Simulation summary

We ran r2SCAN on O interstitial close to the Si(001)/HfO₂ interface (0.5 Å into the Si from interface 2, the lower (001) face of Si against HfO2, bonded to 2 Si at charge 0) (remark: one site in one model; shallow levels aren't counted) and found that its stable charge across the gap of Si is 0.00 e.
We ran TASK on a regular Si-Si bond near the Si₄O₅N₂/Si(001) interface with 2 F atoms added (0.1 Å into the amorphous Si4O5N2 from interface 2) (remark: one site in one model; shallow levels aren't counted) and found that its stable charge across the gap of Si is 0.00 e.